Computed values

Experiment gives Ni2B (I4/mcm) a = 4.99, c = 4.244 Å (CuAl2 type). At the rVV10 level, Ni2B (space group I4/mcm) shows a lattice constant a of 4.995 Å and a lattice constant c of 4.285 Å. Measurements on MgO2H2 (P-3m1) find a = 3.13, c = 4.74 Å (brucite). According to optB86b-vdW, brucite MgO2H2 (space group P-3m1) has a lattice constant a of 3.163 Å and a lattice constant c of 4.667 Å. As measured, Ta5Ge3 (I4/mcm) has a = 6.599, c = 12.01 Å (α). According to BEEF-vdW, Ta5Ge3 (space group I4/mcm) has a lattice constant a of 6.668 Å and a lattice constant c of 12.103 Å. In the lab, ScCl3 (R-3) shows a = 6.39, c = 17.82 Å (DO5). According to BEEF-vdW, ScCl3 (space group R-3) has a lattice constant a of 6.491 Å and a lattice constant c of 18.529 Å.